First-principles data

When AlP (F-43m) with 6.25% of the Al atoms replaced by Mg (1.5×10²¹ cm⁻³) (periodic neutral impurities, r2SCAN lattice of the undoped host, spin-orbit coupling neglected) is calculated with TASK on r2SCAN geometries (remark: not checked against measurements), the ΔE$_{VBM}$ (doped minus undoped, host cores aligned) is 0.122 eV, the band-unfolding weight of the VBM state is 91 %, the projection of the VBM state onto Mg is 1.0 %, the CBM energy of the doped crystal relative to the pristine CBM, after alignment at the host cores is 0.095 eV, the unfolded weight at the conduction band edge E$_c$ is 98 % and the Mg character of the CBM is 0.8 %.

When α-Ga2O3 (R-3c) with In on 6.25% of the Ga sites (2.6×10²¹ cm⁻³) (periodic array of neutral dopants, at the undoped r2SCAN lattice, no spin-orbit coupling) is calculated with LAK on r2SCAN geometries (remark: not checked against measurements), the ΔE$_{VBM}$ (doped minus undoped, host cores aligned) is -0.011 eV, the band-unfolding weight of the VBM state is 97 %, the projection of the VBM state onto In is 2.2 %, the CBM energy of the doped crystal relative to the pristine CBM, after alignment at the host cores is 0.017 eV, the unfolded weight at the conduction band edge E$_c$ is 99 % and the In character of the CBM is 5.6 %.

We ran TASK on r2SCAN geometries on rhombohedral InGaZnO$_4$ (R3m) with La substituting for 11.1% of the Ga (1.4×10²¹ dopants per cm³) (non-SOC calculation, crystal with distinct Ga and Zn layers, ordered array of charge-neutral dopants, undoped lattice constants from r2SCAN) (remark: not checked against measurements) and found that its ΔE$_{VBM}$ (doped minus undoped, host cores aligned) is 0.026 eV, its band-unfolding weight of the VBM state is 93 %, its projection of the VBM state onto La is 0.1 %, its CBM energy of the doped crystal relative to the pristine CBM, after alignment at the host cores is 0.152 eV, its unfolded weight at the conduction band edge E$_c$ is 90 % and its La character of the CBM is 1.1 %.

When In$_2$O$_3$ (cubic, Ia-3) with a substitutional S content of 9.5×10²⁰/cm³ (2.08% of O lattice sites) (periodic neutral impurities, r2SCAN lattice of the undoped host, spin-orbit coupling neglected) is calculated with HSE06 on r2SCAN geometries (remark: not checked against measurements), the ΔE$_{VBM}$ (doped minus undoped, host cores aligned) is 0.003 eV, the band-unfolding weight of the VBM state is 95 %, the projection of the VBM state onto S is 2.3 %, the CBM energy of the doped crystal relative to the pristine CBM, after alignment at the host cores is 0.082 eV, the unfolded weight at the conduction band edge E$_c$ is 98 % and the S character of the CBM is 1.3 %.